At the r²SCAN-L level, Pt2PdF9 in P321 (remark: doubtful: it includes the strain energy of another functional's geometry) shows a ΔE_mix vs. P321 PdF3 and P321 PtF3 of -55.82 meV per atom.